[HSE06] 4H-silicon carbide in P63mc, no. 186, substitutional S on the C site adjacent to substitutional S on the C site, 4H polytype, charge +1, spin 1/2, on the hexagonal site of C and the quasi-cubic site of C, about Cs symmetry, nucleus: Si with 4 C at 1.88 to 1.89 Å, 2.71 Å from the atom with the most spin (remark: the isotropic part lacks core polarization): isotropic ²⁹Si hyperfine coupling a = 6.37 MHz, axial ²⁹Si hyperfine coupling b (A∥ = a + 2b) = -1.64 MHz
[HSE06] c-silicon, Au substitutional adjacent to a Sn substitutional, charge +1, spin 1, about C3v symmetry, nucleus: Si with 4 Si at 2.35 to 2.36 Å, 5.94 Å from the atom with the most spin, mean of 6 alike (remark: the ground state is unsure; the isotropic part lacks core polarization): isotropic ²⁹Si hyperfine coupling a = -7.58 MHz, axial ²⁹Si hyperfine coupling b (A∥ = a + 2b) = -2.27 MHz